Calculations on tetragonal TiBaO3 with HSE06 yield a magnetization M of 0.00 Bohr magnetons per atom. Calculations on CrHf14ZrO32 (P1) with r²SCAN (remark: the magnetic order is undecided) yield a magnetization M of 0.04 Bohr magnetons per atom. With r²SCAN, we obtain for D022 Al3Ti (I4/mmm) a magnetization M of 0.00 Bohr magnetons per atom. Calculations on SnGd2 (P6_3/mmc) with r²SCAN yield a magnetization M of 5.33 Bohr magnetons per atom. Calculations on Ni2O3 (R-3c) with r²SCAN yield a magnetization M of 0.40 Bohr magnetons per atom. Calculations on thortveitite-type In2Si2O7 with HSE06 yield a magnetization M of 0.00 Bohr magnetons per atom. With r²SCAN, we obtain for Al3La9N2 (P4/mmm) a magnetization M of 0.00 Bohr magnetons per atom. With r²SCAN+U, we obtain for SnCo10Ge2O16 (R-3m) a magnetization M of 0.41 Bohr magnetons per atom. With r²SCAN+U, we obtain for SnMn7Ba16O32 (C2/m) (remark: the magnetic order is undecided) a magnetization M of 0.05 Bohr magnetons per atom. Calculations on Pb2Rb2Te3 (Pnma) with r²SCAN+rVV10 yield a magnetization M of 0.00 Bohr magnetons per atom. Calculations on Zn8Ge8Te8SO47 (P1) with r²SCANh yield a magnetization M of 0.00 Bohr magnetons per atom. With r²SCAN, we obtain for Au2Pt3 (R-3m) a magnetization M of 0.00 Bohr magnetons per atom. Calculations on CoFeCe (Imma) with r²SCAN yield a magnetization M of 0.71 Bohr magnetons per atom. With r²SCAN, we obtain for InAuGd (P-62m) a magnetization M of 0.00 Bohr magnetons per atom. With r²SCAN+rVV10, we obtain for Ag2GeS3 (P2_12_12_1) a magnetization M of 0.00 Bohr magnetons per atom. With r²SCAN, we obtain for WSn8Pt7S8 (P1) a magnetization M of 0.00 Bohr magnetons per atom.